Fe4NiRh (No. 123), double counting: fixed, bands: r2scan, kelvin: 600 by r²SCAN+DMFT at 600 K with a fixed double counting, paramagnetic → paramagnet's gap by DMFT 0.0 eV, paramagnet's largest lasting local moment along one axis by DMFT 2.29 μB, largest instantaneous local moment along one axis by DMFT 2.63 μB
TiNb2Fe2Co2Zn (No. 115), double counting: fixed, bands: pbesol, kelvin: 600 by PBEsol+DMFT at 600 K with a fixed double counting, paramagnetic → paramagnet's gap by DMFT 0.0 eV, mass enhancement by DMFT 1.72, electronic heat capacity coefficient γ by DMFT, per formula unit 41.8 mJ/(mol K²), paramagnet's largest lasting local moment along one axis by DMFT 0.49 μB, largest instantaneous local moment along one axis by DMFT 1.78 μB
Tb2FeNiSi2 (No. 31), double counting: fixed, kelvin: 600 by PBEsol+DMFT at 600 K with a fixed double counting, paramagnetic (remark: 4f levels left out; 4f moments left out) → paramagnet's gap by DMFT 0.0 eV, mass enhancement by DMFT 1.70, electronic heat capacity coefficient γ by DMFT, per formula unit 20.8 mJ/(mol K²), paramagnet's largest lasting local moment along one axis by DMFT 1.14 μB, largest instantaneous local moment along one axis by DMFT 2.08 μB
Nb5Pd (No. 65) by r²SCAN+DMFT at 600 K with a fixed double counting, paramagnetic → paramagnet's gap by DMFT 0.0 eV, mass enhancement by DMFT 1.10, electronic heat capacity coefficient γ by DMFT, per formula unit 11.0 mJ/(mol K²), largest instantaneous local moment along one axis by DMFT 1.74 μB, paramagnet's largest lasting local moment along one axis by DMFT 0.10 μB
Hf4VC3As2 (No. 164), double counting: fixed, bands: r2scan, kelvin: 600 by r²SCAN+DMFT at 600 K with a fixed double counting, paramagnetic → paramagnet's gap by DMFT 0.0 eV, paramagnet's largest lasting local moment along one axis by DMFT 0.68 μB, largest instantaneous local moment along one axis by DMFT 1.96 μB
HfTiMn4 (No. 160), double counting: fixed, bands: r2scan, kelvin: 600 by r²SCAN+DMFT at 600 K with a fixed double counting, paramagnetic → paramagnet's gap by DMFT 0.0 eV, paramagnet's largest lasting local moment along one axis by DMFT 0.90 μB, largest instantaneous local moment along one axis by DMFT 2.23 μB
Ni9Ge (No. 123), double counting: fixed, bands: pbesol, kelvin: 600 by PBEsol+DMFT at 600 K with a fixed double counting, paramagnetic → paramagnet's gap by DMFT 0.0 eV, mass enhancement by DMFT 2.04, electronic heat capacity coefficient γ by DMFT, per formula unit 144.4 mJ/(mol K²), paramagnet's largest lasting local moment along one axis by DMFT 0.32 μB, largest instantaneous local moment along one axis by DMFT 1.05 μB
Ni3Pt4 (No. 146) by r²SCAN+DMFT at 600 K with a fixed double counting, paramagnetic → paramagnet's gap by DMFT 0.0 eV, largest instantaneous local moment along one axis by DMFT 1.04 μB, paramagnet's largest lasting local moment along one axis by DMFT 0.32 μB
vanadium diantimonide (No. 140), double counting: fixed, bands: pbesol, kelvin: 600 by PBEsol+DMFT at 600 K with a fixed double counting, paramagnetic → paramagnet's gap by DMFT 0.0 eV, mass enhancement by DMFT 1.83, electronic heat capacity coefficient γ by DMFT, per formula unit 16.5 mJ/(mol K²), paramagnet's largest lasting local moment along one axis by DMFT 0.95 μB, largest instantaneous local moment along one axis by DMFT 2.16 μB
LaNbO3 (No. 62), double counting: following, bands: pbesol, kelvin: 600 by PBEsol+DMFT at 600 K, paramagnetic → paramagnet's gap by DMFT 0.0 eV, mass enhancement by DMFT 1.78, electronic heat capacity coefficient γ by DMFT, per formula unit 13.6 mJ/(mol K²), paramagnet's largest lasting local moment along one axis by DMFT 0.71 μB, largest instantaneous local moment along one axis by DMFT 1.68 μB
TiMnFeAl (No. 216), double counting: fixed, bands: pbesol, kelvin: 600 by PBEsol+DMFT at 600 K with a fixed double counting, paramagnetic → paramagnet's gap by DMFT 0.0 eV, paramagnet's largest lasting local moment along one axis by DMFT 2.07 μB, largest instantaneous local moment along one axis by DMFT 2.66 μB
Co13Ni10B6 (No. 225), double counting: fixed, bands: pbesol, kelvin: 600 by PBEsol+DMFT at 600 K with a fixed double counting, paramagnetic → paramagnet's gap by DMFT 0.0 eV, mass enhancement by DMFT 1.87, electronic heat capacity coefficient γ by DMFT, per formula unit 160.9 mJ/(mol K²), paramagnet's largest lasting local moment along one axis by DMFT 0.59 μB, largest instantaneous local moment along one axis by DMFT 1.58 μB